[DFT (r2SCAN)] monoclinic Nb2AsP (space group Cm, no. 8), uniaxial strain ε = +1.5% along [001]: longest distance from As to its first shell of neighbours = 2.633 Å, mean transverse strain = -0.482 %
[r2SCAN+SOC] cubic K2BiRuO6 (space group Fm-3m, no. 225): density of states within about 0.2 eV of the Fermi level = 0.509 states/eV per atom, largest spin moment on one atom = 0.794 μB, largest orbital moment on one atom, in size = 0.103 μB
[evGW0@PBEsol] monoclinic Bi4SSeTe4 (space group Cm, no. 8): calculated band gap = 0.98 eV
[mBEEF] CrHgO2 (space group R-3m), spins parallel: density of states within about 0.4 eV of the Fermi level = 0.429 states/eV per atom, spin polarisation near the Fermi level = 81.65 %, largest spin moment on one atom = 2.535 μB